Computed values

Calculations on the TS of the oxidative addition Ir(CH2CHCH2)(CO)3(g) + CH3CH2I(g) → Ir(CH2CHCH2)(C2H5)I(CO)3(g) (along the singlet reaction coordinate) with ωB97X-D3(BJ) yield a C-I distance (breaking bond) of 2.63 Å, a Mayer bond order of the breaking C–I bond of 0.57, a forming Ir–C bond length of 2.78 Å, a Mayer bond order of the forming Ir-C bond of 0.29, a forming Ir–I bond length of 2.74 Å and a Mayer bond order of the forming Ir-I bond of 0.47.